| formula | case | functional | remark | log10 of the forward rate constant in s⁻¹ at 200 °C | log10 of the forward rate constant in s⁻¹ at 300 °C | log10 of the forward rate constant in s⁻¹ at 400 °C | lg(k_rev/s⁻¹) at 300 °C, site-normalised, unit coverages | log10 of the reactive sticking probability at 300 °C, assuming no blocking by the layer |
|---|---|---|---|---|---|---|---|---|
| elementary step N2O* → N2* + O* on EtCp-covered Ru(0001) (1.9 EtCp nm⁻²) | cell cross-section 1.59 nm^2 | harmonic transition-state theory on optB88-vdW//rev-vdW-DF2 | the same calculation in rev-vdW-DF2 missed its lab check on clean surfaces' barriers; the barrier may be too high, as the path starts above the reactants' lowest state; the saddle has no imaginary mode on a rigid slab; the saddle is mainly another motion than the bond's breaking | 7.9 | 8.8 | 9.5 | -14.9 | 0.0 |